bilayer of GaSe-type GaInS2 (S-Ga-In-S from the bottom) on GaSe in AbbA AbbA stacking, registry given bottom first, anions in caps, strained to a shared lattice constant a by r2SCAN+rVV10 (remark: not checked against measurements) → energy relative to AbbA BccB stacking 70.90 meV per unit cell, interlayer spacing between the facing atomic planes 3.906 Å, electrostatic potential step (vacuum above minus below) -362.6 mV
parallel GaSe bilayer in AbbA AbbA stacking, -2% in-plane biaxial strain, sites labeled bottom to top, uppercase for anions and lowercase for cations by r2SCAN+rVV10 (remark: not checked against measurements) → energy relative to AbbA BccB stacking 60.78 meV per unit cell, interlayer spacing between the facing atomic planes 3.945 Å
a bilayer of GaSe-type In2SSe (S-In-In-Se from the bottom) in AbbA AbbA stacking, sites lettered from the bottom, anions in capitals by rev-vdW-DF2 (remark: not checked against measurements; sensitive to the choice of valence shells) → energy relative to AbbA BccB stacking 88.23 meV per unit cell, interlayer spacing between the facing atomic planes 3.721 Å